Crystal, Symmetry, Functional, Remark, ΔE vs. P-62m order [meV atom⁻¹]
NbTaN2, P-6m2, LDA, doubtful: it includes the strain energy of another functional's geometry, -0.495